DFT results

amorphous SiO2 with 4.1 OH per nm², inhibitor layer of imidazole (bound by imidazole → imidazole*), 1.45 nm² cell, 0.7 molecules per nm² by transition-state theory on ωB97M-V//r²SCAN+rVV10 (remark: r2SCAN+rVV10 missed its lab check on layers' densities and losses; one patch of a glass that a learned potential made; the slab has a lower form; this layer may not form) => log10 of the first-order rate constant for molecular desorption in s⁻¹ at 150 °C 2.9, log10 of the first-order rate constant for molecular desorption in s⁻¹ at 250 °C 5.6, log10 of the first-order rate constant for molecular desorption in s⁻¹ at 350 °C 7.4, log10 of the first-order rate constant for molecular desorption in s⁻¹ at 450 °C 8.7
Si(100)-(2×1):H with H–Si–Si–H dimers, surface Si atom (bonded to 3 Si, and to Hf of the adsorbate; 0.2 Å above the adsorbate-free surface's top heavy atom) beside the adsorbed product of the step Si-H* + HfCp(NMe2)3 → Si-Hf(C5H5)(NMe2)2* + HNMe2, adsorbed at a surface density of 0.85 × 10¹⁴ per cm² by r²SCAN on r²SCAN+rVV10 geometries (remark: the product may have lower forms) => initial-state Bader charge of Si (no core hole) -0.20 e, Bader charge of Si with the core hole (hole charge included) -1.34 e
face-centred cubic rhodium (110) surface carrying one fluorine adatom per surface cell, periodic surface cell of 123 Å² by r²SCAN => d_Rh-F (mean, added atom–substrate bonds) 2.11 Å
gaseous InCl(OMe), name: chloro(methoxo)indium by ωB97X-D3(BJ) => d(In–Cl) 2.343 Å, d(In–O) 1.997 Å, angle subtended at In by Cl and O 114 deg
Ru(0001), with a quarter layer of O in hcp hollows (2×2), after adsorbing 11.9 F per nm², 1.01 nm² cell by r²SCAN+rVV10 (remark: a rebuilt layer, which a real surface needn't reach; this method missed its lab check on level shifts) => electronic work function 7.82 eV, Δφ vs. the unmodified surface 2.53 eV
low-density a-InGaZnO$_{4}$ (ρ = 5.24 g/cm³), In atom (neighbours O at 2.08, 2.08, 2.23, 2.40 and 2.47 Å; nearest metal Zn at 2.98 Å; 3.77 Å from the defect) at an O vacancy holding one H (charge 0; as H on metal; the missing O was bonded to 2 Ga and 1 Zn; nearest metals Ga at 1.7 Å, Ga at 1.8 Å, Zn at 3.1 Å, Zn at 3.4 Å and In at 3.8 Å) by r²SCAN (remark: a learned potential made the glass; this form is never the stable one in HSE06) => s-like net spin within the atom's PAW radius 0.031 electrons, p-electron spin moment of the atom within its PAW sphere 0.030 electrons, local d spin magnetization in the PAW sphere 0.010 electrons
4H-silicon carbide (P6$_{3}$mc), defect pair of P incorporated on the Si sublattice and O incorporated on the C sublattice (PSi–OC), 4H polytype, charge +2, spin 1/2, on the hexagonal site of C and the quasi-cubic site of Si, about Cs symmetry, nucleus: C with 1 P at 1.78 Å and 3 Si at 1.91 to 1.93 Å, 1.78 Å from the atom with the most spin, mean of 3 alike by HSE06 => smallest-magnitude principal component of the carbon-13 HFC tensor 0.20 MHz, ¹³C hyperfine tensor eigenvalue with the second-largest absolute value 0.38 MHz, principal ¹³C hyperfine coupling constant of largest magnitude 20.2 MHz, core contribution to A$_{iso}$(¹³C) -5.79 MHz
Langmuir–Hinshelwood reaction between MoNCl$_{2}$* and H* giving MoNCl* and HCl* on Mo/N-terminated beta-Mo$_{2}$N(001) by optB88-vdW//rev-vdW-DF2 (remark: the same calculation in rev-vdW-DF2 missed its lab check; probably too high; no saddle, and the path may rise further) => energy barrier of the proposed pathway from the isolated adsorbed reactants 2.41 eV
monoclinic ZrO2 (P21/c), La on Zr's site, charge +2, spin 3/2, about C1 symmetry, nucleus: O with 3 Zr at 2.16 to 2.30 Å and 1 O at 2.39 Å, with the most spin by HSE06 (remark: a lower, rearranged state exists) => ¹⁷O principal hyperfine coupling constant (smallest in magnitude) 25.9 MHz, ¹⁷O A-tensor eigenvalue of intermediate magnitude 26.0 MHz, principal component of A(¹⁷O) with the largest absolute value -95.9 MHz, core contribution to the ¹⁷O Fermi contact term 34.6 MHz
O-covered Mo(110) (0.50 ML, threefold sites, 2×1), surface Mo atom (bonded to O and 10 Mo, and to N of the adsorbate; 1.1 Å below the adsorbate-free surface's top heavy atom) beside the adsorbed product of the step N2H4 → NHNH2* + H* (N2H4 dissociates at a bond to H), adsorbed at a surface density of 0.89 × 10¹⁴ per cm² by PBEsol ΔSCF on r²SCAN+rVV10 geometries (remark: the product may have lower forms) => Mo 3d5/2 core-level binding energy relative to E$_{F}$ (calibrated against one experimental peak) 228.02 eV, E$_{B}$(Mo 3d5/2) − E$_{B}$(substrate Mo 3d5/2) 0.12 eV
amorphous HfO2 with 6.7 OH per nm², reaction O-[C3H9Si]* + Hf(OtBu)4 → O-Hf(OtBu)3* + [C3H9Si]OtBu (Hf(OtBu)4 = tetrakis(tert-butoxo)hafnium) at a full inhibitor layer of (dimethylamino)trimethylsilane (bound by SiMe3(NMe2) + H* → SiC3H9* + C2H7N; 2.5 per nm²), 1.19 nm² cell by rev-vdW-DF2//r²SCAN+rVV10 (remark: not checked against measurements; one patch of a glass that a learned potential made) => transition-state energy referenced to the reactants at infinite separation 1.38 eV, final-state energy with products adsorbed, relative to reactants at infinite separation -0.11 eV, overall energy change of reaction from isolated reactants to isolated products -0.28 eV
thermal ALD of Ir on Ir(111) from Ir(MeCp)(chd), then N2O, doses: 10 Pa for 2 s then 100 Pa for 10 s, with 5 s purges, chd: 1,3-cyclohexadiene by a mean-field microkinetic model on rev-vdW-DF2 (worse than guessing on published processes) (remark: this model missed its lab check; the model has no sink for the precursor's carbon, so any that stays limits growth; self-limited growth) => net Ir deposition per ALD cycle at 300 °C 1.8 atoms/nm²